{"compound": "thermal ALD of NiSi on Ni/Si-terminated NiSi(010) (axes b < a < c) from Ni(CH2CHCH2)Cp, then SiCl4, then H2", "system": "doses: 10 Pa for 2 s then 100 Pa for 10 s then 100 Pa for 10 s, with 5 s purges", "method": "a mean-field microkinetic model on RPBE//rev-vdW-DF2 (worse than guessing on published processes)", "remark": "this model missed its lab check; growth from the precursor alone may be false; the precursor already loosens a ligand as it lands; the model has no sink for the precursor's carbon, so any that stays limits growth; saturation is unsure, as dense layers rebuild the surface; self-limited growth, off the film's composition, with solid C favoured; not yet steady", "net areal density of Ni atoms added per cycle at 100 °C [atoms/nm²]": 0.16, "net areal density of Si atoms added per cycle at 100 °C [atoms/nm²]": 0.00}
{"compound": "thermal ALD, NiCp(NO)/H2O, Ni on Ni(111)", "system": "doses: 10 Pa for 2 s then 100 Pa for 10 s, with 5 s purges", "method": "a mean-field microkinetic model on rev-vdW-DF2 (worse than guessing on published processes)", "remark": "this model missed its lab check; may miss an oxide, with no Hubbard U; the model has no sink for the precursor's carbon, so any that stays limits growth; self-limited growth", "net areal density of Ni atoms added per cycle at 300 °C [atoms/nm²]": 2.9, "net areal density of Ni atoms added per cycle at 400 °C [atoms/nm²]": 4.2}